{"compound": "pristine (0001) facet of α-phase Al₂O₃", "system": "Ta atom (bonded to 5 N) of intact adsorbed Ta(NMe2)5, adsorbate coverage of 0.73 per nm²", "method": "r2SCAN on r2SCAN+rVV10 geometries", "remark": "partly dissociated, with a bond stretched by over 18%; at best metastable, as a reacted form is lower", "initial-state Bader charge of Ta (no core hole) [e]": 2.48, "net Bader charge of the core-ionized tantalum atom, core-hole charge included [e]": 2.18, "adsorbate's uptake of Bader electrons in response to core ionisation (overstates the charge transfer)": 0.14}
{"compound": "an extra Ta atom in amorphous Si3N4", "system": "charge +1, mean over cells' lowest sites", "method": "r2SCAN meta-GGA", "remark": "a learned potential made the glass; the guest binds to a flaw of the glass in some cells", "Ta Bader charge [e]": 1.98, "net spin moment [μ_B]": 0.0}
{"compound": "Nb4N3", "space_group": "I4/mmm", "system": "added Ta atom, having taken the site of one Nb, which it pushed off", "method": "r2SCAN meta-GGA", "net Bader charge of tantalum [e]": 1.34, "Ta magnetic moment [μ_B]": 0, "V_rel [Å³]": 20.2, "d_min(Ta-N) [Å]": 2.12}
{"compound": "bare cubic TaN(100), distorted", "system": "surface Ta atom (bonded to H and 5 N; 0.6 Å below the adsorbate-free surface's top heavy atom; one of 3 alike) beside reacted SiH3Cl (split into SiH2 (on N and Ta), H (on Ta) and Cl (on Ta)), coverage 0.65 per nm²", "method": "r2SCAN on r2SCAN+rVV10 geometries", "remark": "the thin slab distorts; the surface is metastable, as it has a lower form; other products may be lower", "initial-state Bader charge of Ta (no core hole) [e]": 1.73, "net Bader charge of the core-ionized tantalum atom, core-hole charge included [e]": 1.21, "initial-state ΔBE(Ta 4f7/2) range across like atoms (max − min) [eV]": 0.17}
{"compound": "interstitially incorporated Ta in amorphous Ru₄₆W₂₈N₂₆", "system": "initial guess: largest voids, structure relaxed, mean across sites", "method": "r2SCAN meta-GGA", "remark": "a learned potential made the glass", "Bader partial charge of tantalum at rest, not at the saddle point [e]": 1.80, "Bader atomic volume of Ta in the relaxed resting position [Å³]": 11.9, "Ta magnetic moment at the energy minimum [μ_B]": 0, "nearest-neighbour distance from Ta at its equilibrium position [Å]": 2.07}
{"compound": "bare Ta(110)", "system": "surface Ta atom (bonded to H and 10 Ta, and to C of the adsorbate; 0.1 Å above the adsorbate-free surface's top heavy atom; one of 2 alike) beside reacted ZnEt2 (split into C2H5Zn (on Ta) and C2H5 (on Ta)), coverage 0.81 per nm²", "method": "r2SCAN on r2SCAN+rVV10 geometries", "remark": "other products may be lower", "initial-state Bader charge of Ta (no core hole) [e]": 0.10, "net Bader charge of the core-ionized tantalum atom, core-hole charge included [e]": -0.60}
{"compound": "ScAl", "space_group": "Pm3̄m, no. 221", "system": "vacancy-mediated Ta diffusion, Al-site substitutional–vacancy pair, vacancy also on the Al site", "method": "r2SCAN meta-GGA", "QTAIM charge of Ta in the ground-state configuration [e]": -1.28, "local magnetic moment on Ta in the most stable configuration [μ_B]": 0, "defect relaxation volume in the ground state [Å³]": 2.5, "d_min(Ta-Sc) in the lowest-energy configuration [Å]": 2.93, "d_min(Ta-Al) in the lowest-energy configuration [Å]": 3.23}